- In2AsN (P-4m2), -3% biaxial strain in the (001) plane: r2SCAN meta-GGA theoretical band gap 0.00 eV
- monoclinic RbTlBi2O4 (No. 5), uniaxial strain ε = +2% along [100]: DFT (PBE) (remark: doubtful) b-axis length 9.911 Å, unit-cell edge length c 5.929 Å, maximum first-shell bond length around oxygen 2.311 Å
- Li4OI2, sheet: HSE06 hybrid DFT theoretical min. direct gap 5.648 eV
- orthorhombic AuIn (No. 65): DFT (PBE) average DOS within approximately ±0.2 eV of the Fermi level 0.405 states/eV per atom, mean Fermi speed 9.160 10⁵ m/s